Simulation summary

Hf2GaC (hafnium gallium carbide) in R3m, No. 160, Ga_C^0 center, calculated in a cell of 28 atoms / DFT (r2SCAN) / average outward displacement of the defect's nearest neighbors 0.235 Å / max. displacement of host atoms 0.360 Å
Zn5S3Te2 in Cm, neutral Te-on-Zn antisite (site 2 of 5), 30-atom cell / hybrid DFT (HSE06) / average outward displacement of the defect's nearest neighbors 0.321 Å / max. displacement of host atoms 0.425 Å
intermetallic Ti2Pt3Ni3 in Pmmm, No. 47, Pt_Ti^0 center, calculated in a cell of 32 atoms / DFT (r2SCAN) / average outward displacement of the defect's nearest neighbors 0.039 Å / max. displacement of host atoms 0.082 Å
MnAu5Zn2 in Pbam, neutral Mn vacancy, 32-atom cell / DFT (r2SCAN) / average outward displacement of the defect's nearest neighbors -0.059 Å / max. displacement of host atoms 0.156 Å
CdSn5Te6 (cadmium tin telluride) in C2/m, No. 12, Va_Sn^0 center (site 2 of 3), calculated in a cell of 36 atoms / DFT (r2SCAN) / average outward displacement of the defect's nearest neighbors 0.037 Å / max. displacement of host atoms 0.123 Å
intermetallic Ca6Au5Cu in Cmmm, No. 65, Va_Au^0 center (site 3 of 3), calculated in a cell of 36 atoms / DFT (r2SCAN) / average outward displacement of the defect's nearest neighbors 0.024 Å / max. displacement of host atoms 0.035 Å
intermetallic Y2IrPd3Ga4 in P-4m2, No. 115, Va_Ga^0 center (site 3 of 3), calculated in a cell of 30 atoms / DFT (r2SCAN) / average outward displacement of the defect's nearest neighbors -0.435 Å / max. displacement of host atoms 1.246 Å
intermetallic CaPtGa in P-6m2, No. 187, Va_Ca^0 center, calculated in a cell of 36 atoms / DFT (r2SCAN) / average outward displacement of the defect's nearest neighbors -0.250 Å / max. displacement of host atoms 0.531 Å
Pt5S4Se3Te3 in P1, No. 1, S_Se^0 center (site 3 of 3), calculated in a cell of 30 atoms / r2SCAN+D3(BJ) / average outward displacement of the defect's nearest neighbors -0.018 Å / max. displacement of host atoms 0.047 Å
MgLaRu2Ge2 (magnesium lanthanum ruthenium germanide) in P4mm, No. 99, Ge_Ru^0 center, calculated in a cell of 24 atoms / DFT (r2SCAN) / average outward displacement of the defect's nearest neighbors 0.096 Å / max. displacement of host atoms 0.174 Å
intermetallic Zr2AgIn in P4/mmm, No. 123, Va_Zr^0 center, calculated in a cell of 32 atoms / DFT (r2SCAN) / average outward displacement of the defect's nearest neighbors -0.042 Å / max. displacement of host atoms 0.061 Å
Sn5Ge7 (tin germanide) in P2, No. 3, Va_Sn^0 center (site 2 of 4), calculated in a cell of 24 atoms / DFT (r2SCAN) / average outward displacement of the defect's nearest neighbors -0.312 Å / max. displacement of host atoms 0.493 Å
orthorhombic gadolinium indate, In_Gd^0 center, calculated in a cell of 40 atoms / DFT-PBEsol / average outward displacement of the defect's nearest neighbors 0.025 Å / max. displacement of host atoms 0.310 Å
intermetallic ScPt6Al in P4/mmm, No. 123, Al_Sc^0 center, calculated in a cell of 32 atoms / DFT (r2SCAN) / average outward displacement of the defect's nearest neighbors -0.029 Å / max. displacement of host atoms 0.046 Å
kingstonite (Rh3S4), Va_Rh^0 center (site 2 of 4), calculated in a cell of 42 atoms / DFT (r2SCAN) / average outward displacement of the defect's nearest neighbors -0.005 Å / max. displacement of host atoms 0.079 Å
InCoTiS3 in P21/m, neutral Co vacancy, 36-atom cell / DFT (r2SCAN) / average outward displacement of the defect's nearest neighbors 0.037 Å / max. displacement of host atoms 0.379 Å